Computed values

Compound, Symmetry, Case, Method, Remark, Result
CCrNTa, #160, -, DFT (PBE), -, mean magnitude of the group velocity on the Fermi surface 5.368 10⁵ m/s; max. atomic spin moment ms 2.307 μ_B
ordered CeTe0.5S0.5, #123, biaxially strained by -0.5% in the (100) plane, DFT (PBEsol), -, mean magnitude of the group velocity on the Fermi surface 1.013 10⁵ m/s; max. atomic spin moment ms 0.660 μ_B; elastic strain energy 0.522 meV/atom; mean in-plane stress (negative in compression) -0.667 GPa
Ni3Pd, Pm-3m, on the lattice of PdPt3, DFT (r2SCAN), doubtful, mean magnitude of the group velocity on the Fermi surface 2.045 10⁵ m/s
NiSe, P42/mmc, "+3% uniaxial strain along [001], other dimensions held", DFT-LDA, -, mean magnitude of the group velocity on the Fermi surface 1.867 10⁵ m/s